Simulation summary

According to RPA@r²SCAN, IrCo$_{3}$Ti$_{2}$ (R$\bar{3}$m) has a formation energy of -0.33 eV per atom. At the DFT-LDA level, Ag$_{2}$Li$_{7}$ (P$\bar{3}$1m) (remark: doubtful: it includes the strain energy of another functional's geometry) shows a formation energy of -0.10 eV per atom. At the r2SCAN meta-GGA level, Bi$_{3}$Ga$_{2}$AlCd$_{3}$Te$_{3}$ (Cm) (Cm order with 56% unlike pairs) shows a formation energy of -0.27 eV per atom. At the rev-vdW-DF2 level, CrTa$_{2}$S$_{6}$ (P$\bar{3}$1m) shows a formation energy of -1.05 eV per atom. At the DFT (PBEsol) level, W$_{8}$SiC$_{3}$ (R$\bar{3}$m) shows a formation energy of 0.26 eV per atom. According to DFT (PBEsol), Pd$_{2}$BaS$_{4}$ (P2$_{1}$/m) has a formation energy of -0.92 eV per atom. According to DFT (PBEsol), Ga$_{3}$InP$_{4}$ (P3m1) has a formation energy of -0.32 eV per atom. According to RPA@PBEsol, Na2LiRhH6 (P-3m1) (remark: doubtful: it includes the strain energy of another functional's geometry) has a formation energy of -0.36 eV per atom. At the HSE06 hybrid DFT level, SnTa$_{2}$ (P6$_{3}$/mmc) shows a formation energy of 0.12 eV per atom. According to DFT (PBEsol), KCNS (Pbcm) has a formation energy of -0.43 eV per atom. In experiments on it, the formation enthalpy is -200.2 kJ/mol (298 K). At the HSE06 hybrid DFT level, Ga$_{5}$ZnRu$_{4}$ (P4/mmm) shows a formation energy of -0.39 eV per atom. At the r2SCAN meta-GGA level, Ga3AlP4 (Cm) shows a formation energy of -0.57 eV per atom. According to DFT (PBEsol), Li$_{2}$Ba$_{2}$AsBi (Ama2) has a formation energy of -0.92 eV per atom. At the rVV10 level, Sb$_{4}$SeS$_{2}$ (R$\bar{3}$m) shows a formation energy of -0.21 eV per atom. At the MACE-MPA-0 (machine-learned potential) level, HfAl$_{2}$BaO$_{6}$ (I$\bar{4}$2m) shows a formation energy of -3.03 eV per atom. According to DFT (PBEsol), AlTi$_{4}$C$_{2}$Se (P$\bar{6}$m2) has a formation energy of -0.95 eV per atom.